Simulation summary

According to revTPSS, Li2NbO6Ta in Amm2, orthorhombic (under biaxial strain of +1% in the (001) plane) has an energy relative to the unstrained cell of 1.093 meV/atom and a mean in-plane stress, positive in tension of 1.352 GPa.
At the optPBE-vdW level, BrCl2Cs2Cu2I in Amm2, orthorhombic (under uniaxial strain of +4.5% in the [001] direction, other dimensions fixed) shows an energy relative to the unstrained cell of 4.627 meV/atom and a uniaxial stress, positive in tension of 1.054 GPa.
According to DFT (PBEsol), Ba2O6PbPt2Sr in Cm, monoclinic (under biaxial strain of +0.8% in the (010) plane) has an energy relative to the unstrained cell of 1.247 meV/atom and a mean in-plane stress, positive in tension of 1.510 GPa.
At the SevenNet-0+D3(BJ) (machine-learned potential) level, alpha-Zn2V2O7 in C2/c (-1.5% uniaxial strain along [001]) shows an energy relative to the unstrained cell of 0.866 meV/atom and a uniaxial stress, positive in tension of -1.352 GPa.
According to r2SCAN meta-GGA, wurtzite-stannite Cu2MgSe4Si (uniaxial strain ∥ [010]: -1.2%) has an energy relative to the unstrained cell of 0.677 meV/atom and a uniaxial stress, positive in tension of -0.821 GPa.
According to MACE-MPA-0 (machine-learned potential), Ga4NP2Sb in P3m1, trigonal (under uniaxial strain of +2% in the [1-100] direction, other dimensions fixed) has an energy relative to the unstrained cell of 1.735 meV/atom and a uniaxial stress, positive in tension of 1.331 GPa.
According to MACE-MPA-0+D3(BJ) (machine-learned potential), In2O3 in R-3 (+1.5% shear strain between [11-20] and [1-100]) has an energy relative to the unstrained cell of 0.694 meV/atom and a shear stress of 1.077 GPa.
According to DFT (PBEsol), Al2MgO6Ti in R3, rhombohedral (under uniaxial strain of -3.6% in the [0001] direction, other dimensions fixed) has an energy relative to the unstrained cell of 13.23 meV/atom and a uniaxial stress, positive in tension of -12.85 GPa.
At the optB88-vdW level, tetragonal silver gallium sulfide (-4.5% (001) biaxial strain, out-of-plane dimension fixed) shows an energy relative to the unstrained cell of 42.52 meV/atom and a mean in-plane stress, positive in tension of -7.485 GPa.
At the r2SCANh+SOC level, GaIn4P3Sb2 in R3m, rhombohedral (+1.6% (11-20) biaxial strain, out-of-plane dimension fixed) shows an energy relative to the unstrained cell of 6.529 meV/atom and a mean in-plane stress, positive in tension of 2.220 GPa.
According to DFT (PBEsol), HfS (hafnium monosulfide) in I4_1md, tetragonal (-3% (001) biaxial strain, out-of-plane dimension fixed) has an energy relative to the unstrained cell of 41.54 meV/atom and a mean in-plane stress, positive in tension of -14.29 GPa.
At the r2SCAN meta-GGA level, MgSSeZn in R3m, rhombohedral (under biaxial strain of -1.6% in the (10-10) plane) shows an energy relative to the unstrained cell of 3.885 meV/atom and a mean in-plane stress, positive in tension of -1.670 GPa.
At the DFT (PBEsol) level, CaZnOS (calcium zinc oxysulfide) in P6_3mc, hexagonal (uniaxial strain ∥ [11-20]: -0.75%) shows an energy relative to the unstrained cell of 0.306 meV/atom and a uniaxial stress, positive in tension of -0.775 GPa.
At the DFT (PBEsol) level, HgS2Sn in P3m1, trigonal (uniaxial strain ∥ [11-20]: +1%) (remark: doubtful: it relaxed to a cell whose proportions differ from the given one's by over 8%) shows an energy relative to the unstrained cell of 0.560 meV/atom and a uniaxial stress, positive in tension of 0.671 GPa.
According to PET-OMAD-S (machine-learned potential), 3C-aluminum nitride (+2.4% shear, axes [001] and [110]) has an energy relative to the unstrained cell of 3.066 meV/atom and a shear stress of 3.925 GPa.
At the r2SCAN+D4 level, Cd3Mg2Te5 in I-4m2, tetragonal (uniaxial strain ∥ [100]: +2.4%) shows an energy relative to the unstrained cell of 2.299 meV/atom and a uniaxial stress, positive in tension of 0.893 GPa.
According to MACE-MPA-0 (machine-learned potential), tetragonal barium metaplumbate (under biaxial strain of +1% in the (100) plane) has an energy relative to the unstrained cell of 1.829 meV/atom and a mean in-plane stress, positive in tension of 1.755 GPa.
At the optB86b-vdW level, Ni5Ta in P-62m, hexagonal (uniaxial strain ∥ [0001]: -3%) shows an energy relative to the unstrained cell of 9.913 meV/atom and a uniaxial stress, positive in tension of -9.214 GPa.
At the optB86b-vdW level, delafossite silver indium oxide (under uniaxial strain of +2.4% in the [1-100] direction, other dimensions fixed) shows an energy relative to the unstrained cell of 4.083 meV/atom and a uniaxial stress, positive in tension of 3.787 GPa.
At the DFT-LDA level, AgAuCs2Te2 in P-6m2, hexagonal (uniaxial strain ∥ [0001]: +1%) shows an energy relative to the unstrained cell of 0.353 meV/atom and a uniaxial stress, positive in tension of 0.340 GPa.
At the SevenNet-l3i5 (machine-learned potential) level, InTi5 in P-62m, hexagonal (under biaxial strain of -0.5% in the (0001) plane) shows an energy relative to the unstrained cell of 0.305 meV/atom and a mean in-plane stress, positive in tension of -0.521 GPa.
According to DFT-LDA, KNa2BiBr6 in R3 (+1.6% biaxial strain in the (0001) plane) has an energy relative to the unstrained cell of 1.134 meV/atom and a mean in-plane stress, positive in tension of 0.363 GPa.
According to r2SCAN meta-GGA, AlAs2In3P2 in P3m1, trigonal (uniaxial strain ∥ [1-100]: -4.5%) has an energy relative to the unstrained cell of 14.98 meV/atom and a uniaxial stress, positive in tension of -4.059 GPa.
According to DFT-LDA, AlBN2 in R3m (+1.6% uniaxial strain along [0001], other dimensions held) has an energy relative to the unstrained cell of 4.370 meV/atom and a uniaxial stress, positive in tension of 10.78 GPa.
At the rVV10 level, NbOClBr2 in C2 (-0.8% uniaxial strain along [100]) shows an energy relative to the unstrained cell of 0.134 meV/atom and a uniaxial stress, positive in tension of -0.219 GPa.
According to PET-OMat-S (machine-learned potential), FeRuScZr in F-43m, cubic (-2.25% (001) biaxial strain, out-of-plane dimension fixed) has an energy relative to the unstrained cell of 18.70 meV/atom and a mean in-plane stress, positive in tension of -8.675 GPa.
At the PET-OMAD-S (machine-learned potential) level, PbSe2 (lead diselenide) in I4/mcm, tetragonal (uniaxial strain ∥ [100]: +1.5%) shows an energy relative to the unstrained cell of 0.703 meV/atom and a uniaxial stress, positive in tension of 0.538 GPa.
According to PET-OMat-S (machine-learned potential), Bi2O2Se (bismuth oxyselenide) in I4/mmm, tetragonal (under biaxial strain of +3% in the (100) plane) has an energy relative to the unstrained cell of 12.59 meV/atom and a mean in-plane stress, positive in tension of 3.421 GPa.
According to DFT (PBEsol), chalcopyrite zinc germanium nitride (under biaxial strain of -1% in the (001) plane) has an energy relative to the unstrained cell of 1.924 meV/atom and a mean in-plane stress, positive in tension of -2.390 GPa.
According to GFN1-xTB (tight binding), Al5AsP4 in I-4m2, tetragonal (uniaxial strain ∥ [100]: -3.6%) has an energy relative to the unstrained cell of 9.212 meV/atom and a uniaxial stress, positive in tension of -3.919 GPa.
At the PET-MAD-S 1.6 (machine-learned potential) level, LaMgY in I4mm, tetragonal (+1.12% shear, axes [110] and [001]) shows an energy relative to the unstrained cell of 0.376 meV/atom and a shear stress of 0.310 GPa.
According to MS0, Cu2O (cuprous oxide) in Pn-3m, cubic (uniaxial strain ∥ [110]: -1.5%) has an energy relative to the unstrained cell of 0.467 meV/atom and a uniaxial stress, positive in tension of -0.534 GPa.